Formula & Space group & System & Method & Remark & Result \\
\hline
Nb1 S8 Sn2 Ti1 & P3m1, #156 & As at the S position (site 2 of 8), x_As = 4.17% & optB88-vdW & - & density of states within about 0.4 eV of the Fermi level 0.283 states/eV per atom \\
(10-10)-oriented N1 W1 surface & P6$_{3}$mc, #186 & slab thickness = 10.1 Å & r²SCAN & - & density of states within about 0.4 eV of the Fermi level 0.580 states/eV per atom \\
Ni3Zn2Pt & C2/m & - & PBE & - & density of states within about 0.4 eV of the Fermi level 0.831 states/eV per atom; Drude plasma energy (mean over directions) 3.258 eV; resistivity times mean free path, ρλ (mean over directions) 12.18 10⁻¹⁶ Ω m²; energy of mixing from NiZn and NiPt in the P4/mmm structure -27.00 meV/atom \\
As1 B6 Ga1 & C2, #5 & neutral B vacancy defect (site 3 of 12), 32-atom supercell & PBE & - & density of states within about 0.4 eV of the Fermi level 0.111 states/eV per atom \\
Ge10 Si1 Sn1 & Pm, #6 & neutral Ge self-interstitial, 24-atom supercell & PBEsol & - & density of states within about 0.4 eV of the Fermi level 0.179 states/eV per atom \\
Hf1 Se1 Te1 & P3m1, #156 & neutral Hf vacancy defect, 27-atom supercell & LDA & - & density of states within about 0.4 eV of the Fermi level 0.326 states/eV per atom \\
Pt3Si2 & Cmcm & - & PBE & - & density of states within about 0.4 eV of the Fermi level 0.339 states/eV per atom \\
α-SnO & - & - & LDA & - & density of states within about 0.4 eV of the Fermi level 0.061 states/eV per atom \\
Ag3 Cd3 Sn2 & Pmm2, #25 & - & RPBE & - & density of states within about 0.4 eV of the Fermi level 0.322 states/eV per atom \\
N3 V1 Zr2 & P-3m1, #164 & - & PBEsol & doubtful & density of states within about 0.4 eV of the Fermi level 0.534 states/eV per atom; shear modulus (Hill average) 158.3 GPa; Young's modulus (Hill average) 399.8 GPa; elastic constant C11 468.3 GPa; elastic constant C12 157.6 GPa; elastic constant C13 206.8 GPa \\
Al1 In5 Pt3 & P3m1, #156 & neutral Al vacancy defect, 36-atom supercell & PBEsol & - & density of states within about 0.4 eV of the Fermi level 0.395 states/eV per atom \\
Al8 Cu4 Y1 & Immm, #71 & neutral Al vacancy defect (10-fold site), 26-atom supercell & SCAN & - & density of states within about 0.4 eV of the Fermi level 0.255 states/eV per atom \\
C2 Nb1 V1 & P-6m2, #187 & S at the C position, 1 of 18 replaced & r²SCAN & - & density of states within about 0.4 eV of the Fermi level 0.688 states/eV per atom \\
W3MoS4Te4 & Pm & P substituting for S (site 2 of 4), 1 in 8 & PBE+D3(BJ) & - & density of states within about 0.4 eV of the Fermi level 0.272 states/eV per atom \\
awaruite (FeNi$_{3}$) & - & neutral Fe-on-Ni antisite, 32-atom supercell & PBEsol & - & density of states within about 0.4 eV of the Fermi level 0.861 states/eV per atom; spin polarisation near the Fermi level -55.35 %; net spin moment of the cell 39.21 μB; largest spin moment on one atom 2.821 μB \\
As1 Ni1 P1 & Pca2$_{1}$, #29 & - & r²SCAN & - & density of states within about 0.4 eV of the Fermi level 0.177 states/eV per atom \\
CsCl-type LuAu & - & Zr at the Lu position, x_Zr = 6.25% & PW91 & - & density of states within about 0.4 eV of the Fermi level 0.591 states/eV per atom \\
Ni & I4/mmm, #139 & substitutional Zn dopant, biaxial ε$_{∥}$ = +1.5% on (001), 12.5% Zn & optB88-vdW & - & density of states within about 0.4 eV of the Fermi level 1.323 states/eV per atom; spin polarisation near the Fermi level -47.14 %; net spin moment of the cell 3.179 μB; largest spin moment on one atom 0.487 μB \\
Mo2 S8 Ta1 W1 & P3m1, #156 & Sb at the S position (site 4 of 8), x_Sb = 4.17% & rev-vdW-DF2 & doubtful: the average over energy may be far from the value at the Fermi level itself, and can even change the other way & density of states within about 0.4 eV of the Fermi level 0.196 states/eV per atom \\
Ca1 Cu1 H3 & Pm-3m, #221 & Co at the Cu position, 1 of 8 replaced & PBE & - & density of states within about 0.4 eV of the Fermi level 0.123 states/eV per atom \\
MoAlB MAB phase & Cmcm, #63 & W at the Mo position, x_W = 5.56% & r²SCAN & - & density of states within about 0.4 eV of the Fermi level 0.203 states/eV per atom \\
Nb1 O4 V1 & P2$_{1}$/c, #14 & neutral O vacancy defect (next to 2 Nb and 1 V), 36-atom supercell & PBEsol & - & density of states within about 0.4 eV of the Fermi level 0.455 states/eV per atom; spin polarisation near the Fermi level 54.47 %; net spin moment of the cell 12.46 μB; largest spin moment on one atom 1.331 μB \\
Ge1 Si1 Ti2 & Pmma, #51 & Sb at the Si position, x_Sb = 12.5% & LDA & - & density of states within about 0.4 eV of the Fermi level 0.703 states/eV per atom \\
Co1 Cu1 Ni1 & P3m1, #156 & - & LDA & - & density of states within about 0.4 eV of the Fermi level 1.114 states/eV per atom; spin polarisation near the Fermi level -57.09 %; largest spin moment on one atom 1.535 μB \\